Computed values

## silver tantalate in R-3c, rhombohedral, tantalum interstitial
HSE results
(5+/4+) level relative to the valence band maximum: 2.93 eV
(5+/4+) level's depth below the conduction band minimum: 0.45 eV
(4+/3+) level relative to the valence band maximum: 3.12 eV
(4+/3+) level's depth below the conduction band minimum: 0.25 eV

## (110) SnZnCu2Te2Se2 surface in C2, monoclinic, terminated by half a plane of Te, with Zn beneath
r2SCAN+rVV10 results
work function: 5.29 eV

## (001) Sn3Ni4Sb surface in Pmm2, orthorhombic, Sn-terminated, with 2 Ni beneath
r²SCAN results
work function: 4.37 eV

## Zn2SnO4 in Cmmm, Al on Zn's site
r2SCAN with HSE06 band edges results
(+/0) level relative to the valence band maximum: 2.47 eV
(+/0) level's depth below the conduction band minimum: 0.01 eV

## monoclinic HfO2 in P21/c, Ca on Hf's site next to Sr on Hf's site
HSE results
remark: the host may rearrange around Ca_Hf–Sr_Hf(0); shallow levels aren't counted
highest charge state in which the defect is stable: 0 e

## Bi3LuO6 in R-3, rhombohedral, cobalt replacing lutetium, position 3a, x/a = 0, y/b = 0, z/c = 0
HSE results
remark: further charges may be stable
(4+/0) level relative to the valence band maximum: 0.35 eV
(4+/0) level's depth below the conduction band minimum: 3.11 eV
(0/-) level relative to the valence band maximum: 0.99 eV
(0/-) level's depth below the conduction band minimum: 2.47 eV

## tungsten diselenide in P63/mmc, hexagonal, Si_i diffusion, bulk 2H, q = 0
r²SCAN results
migration energy in the (0 0 1) plane: 1.35 eV
upper bound on the 3D migration barrier: 1.48 eV

## ZnAl2O4 spinel in Fd-3m, F on O's site
r2SCAN with HSE06 band edges results
remark: further charges may be stable
unpaired-electron count n_unp at a net charge of +1: 0.00
unpaired-electron count n_unp at a net charge of 0: 1

## (100) AlSr3HO4 surface in I4/mcm, tetragonal, Sr-terminated, with 2 O beneath, from the bulk band edges
HSE results
remark: The ionisation energy lies outside the usual range, so it may be wrong; The electron affinity lies outside the usual range, so it may be wrong
EA: -4.04 eV

## Ba3Te4O11 in P-1, (001) surface, ending in Te over BaO3
r²SCAN results
direction-averaged surface stress (tensile positive): 0.2 N/m

## AlGaN2 in Pmc21, orthorhombic, small electron polaron
r²SCAN results
remark: no self-trapped carrier was found
E_trap: 0.00 eV

## Ba4O3 in P-43m, cubic, carbon replacing oxygen, in the growth environment that most promotes this defect
r2SCAN+rVV10 with HSE06 band edges results
formation energy at the VBM for charge state 0: 2.45 eV
formation energy at the VBM for charge state -1: 2.49 eV
formation energy at the VBM for charge state -2: 2.73 eV

## (10-1) MoMnSr2O6 surface in P21/c, monoclinic, O-terminated, with O and O beneath
r2SCAN+U results
Δz of surface O (positive away from the slab center): -0.15 Å

## (001) ScVO8Se2 surface in P21/c, monoclinic, O2Se-terminated, with O beneath
r²SCAN results
surface energy: 0.31 J/m2

## germanium-I, complex formed by substitutional carbon and substitutional nitrogen
r²SCAN results
E_b (isolated defects minus complex) for C_Ge^{0} + N_Ge^{0} → (C_Ge-N_Ge)^{0}: 0.41 eV
E_b (isolated defects minus complex) for C_Ge^{0} + N_Ge^{-} → (C_Ge-N_Ge)^{-}: 0.46 eV

## (10-10) Bi3Ca5O12 surface in P-62m, hexagonal, O-terminated, with O and CaBi beneath
r²SCAN results
surface energy: 0.83 J/m2